fcc Ca was studied in r2SCAN+D4, where its bulk modulus equals 19 GPa. Measurements on it find a bulk modulus of 17.2 GPa.
Within SevenNet-0 (machine-learned potential), GaAl$_{3}$As$_{2}$Sb$_{2}$ (P3m1) is found to have a bulk modulus of 52 GPa.
wurtzite AlN (P6$_{3}$mc) was studied in revPBE+D3(BJ), where its bulk modulus equals 205 GPa. In the lab, it shows a bulk modulus of 202 GPa (wurtzite).
Cu (Fm-3m) was studied in PBEsol, where its bulk modulus equals 166 GPa. As measured, it has a bulk modulus of 137 GPa (300 K).
ScInAl$_{2}$Se$_{6}$ (R3) was studied in PBEsol, where its bulk modulus equals 73 GPa.
MgMnSSe (Pmm2) was studied in PBE (remark: not the ground state), where its bulk modulus equals 52 GPa.
GeSSe (P3m1) was studied in LDA, where its bulk modulus equals 45 GPa.
Within PET-OMat-S (machine-learned potential), ScGa2N3 (P3m1) is found to have a bulk modulus of 149 GPa.
Mg$_{2}$AsI (P3m1) was studied in PET-OMat-S (machine-learned potential), where its bulk modulus equals 38 GPa.
Within MACE-MPA-0 (machine-learned potential), Nb$_{3}$HfO$_{8}$ (Imm2) is found to have a bulk modulus of 213 GPa.
Within PBE, B2AlP2As (P3m1) is found to have a bulk modulus of 111 GPa.
CuAu-ordered GaAs$_{0.5}$Sb$_{0.5}$ (P-4m2) was studied in PBEsol, where its bulk modulus equals 59 GPa.